Computed values

Within r²SCAN+rVV10 with HSE06 band edges, Li_Bi in alpha-Bi2Te3 (under the most favourable growth conditions for the dopant, Δμ_Li = -1.77 eV and Δμ_Bi = -0.67 eV relative to the elemental phases) (remark: not checked against measurements) is found to have a formation energy with Fermi level at valence band top (charge -2) of 1.19 eV and a formation energy with Fermi level in mid gap of 0.34 eV.

Within HSE, Ag_i in cubic AlSb (Δμi = 0 for all elements, relative to the elemental phases) (remark: a lower state may be missing; the guest may have taken a host atom's site; not checked against measurements) is found to have a formation energy with Fermi level at valence band top (charge -1) of 3.19 eV.

Rh_Pb in tetragonal PbTiO3 (P4mm) (under the most favourable growth conditions for the dopant, Δμ_Rh = 0 eV and Δμ_Pb = -1.18 eV relative to the elemental phases) was studied in r²SCAN with HSE06 band edges (remark: not checked against measurements), where its formation energy with Fermi level at valence band top (charge +3) equals 1.22 eV, its formation energy with Fermi level at valence band top (charge +2) equals 0.49 eV, its formation energy with Fermi level at valence band top (charge +1) equals 0.69 eV, its formation energy with Fermi level at valence band top (charge 0) equals 1.72 eV, its formation energy with Fermi level at valence band top (charge -1) equals 2.94 eV and its formation energy with Fermi level in mid gap equals 1.41 eV.

Within r²SCAN with HSE06 band edges + a hydrogenic model with r²SCAN's band mass, K_i in cubic ordered AlSb0.125As0.875 (F-43m) (ordered alloy, at the chemical-potential limit that minimizes the defect formation energy, μ_K = -0.95 eV referenced to the element) (remark: a lower state may be missing; not checked against measurements) is found to have a formation energy with Fermi level at valence band top (charge 0) of 4.07 eV.

Au_i in 3C-SiC (F-43m) (dopant-favourable growth limit, μ_Au − μ_Au(elemental) = 0 eV) was studied in r²SCAN with HSE06 band edges (remark: a lower state may be missing; not checked against measurements), where its formation energy with Fermi level at valence band top (charge -1) equals 13.22 eV.

Pd_Ge in zinc-blende Ge0.5Si0.5 (under the most favourable growth conditions for the dopant, Δμ_Pd = -1.02 eV and Δμ_Ge = 0 eV relative to the elemental phases) was studied in r²SCAN with HSE06 band edges (remark: not checked against measurements), where its formation energy with Fermi level at valence band top (charge +1) equals 1.80 eV.

Within r²SCAN with HSE06 band edges, Li_Al in monoclinic ordered Ga0.125Al0.875N (Cm) (chemically ordered alloy, host site 2a with 4-fold N coordination, d_avg = 1.90 Å, in the growth limit that most favors the defect, μ_Li = -0.56 eV and μ_Al = -2.23 eV vs. the elements) (remark: a lower state may be missing; not checked against measurements) is found to have a formation energy with Fermi level at valence band top (charge -2) of 7.68 eV and a formation energy with Fermi level in mid gap of 2.45 eV.

Gd on Ga's site in Ga3AlP4 (P-43m) (an ordered alloy, in the growth that favours it most, with chemical potentials relative to the elements of -3.63 eV for Gd and -0.99 eV for Ga) was studied in r²SCAN with HSE06 band edges (remark: not converged with the cell's size; the defect may not keep this charge in a larger cell; the guest's 4f shell is frozen; not checked against measurements), where its formation energy with Fermi level at valence band top (charge +1) equals 3.03 eV, its formation energy with Fermi level at valence band top (charge -1) equals 5.11 eV and its formation energy with Fermi level at valence band top (charge -2) equals 7.90 eV.

W_i in tetragonal ordered In0.5Al0.5P (P-4m2) (dopant-favourable growth limit, μ_W − μ_W(elemental) = -0.09 eV) was studied in r²SCAN with HSE06 band edges (remark: a lower state may be missing; not checked against measurements), where its formation energy with Fermi level at valence band top (charge +2) equals 3.02 eV, its formation energy with Fermi level at valence band top (charge +1) equals 3.74 eV, its formation energy with Fermi level at valence band top (charge 0) equals 4.99 eV, its formation energy with Fermi level at valence band top (charge -2) equals 9.97 eV and its formation energy with Fermi level in mid gap equals 4.88 eV.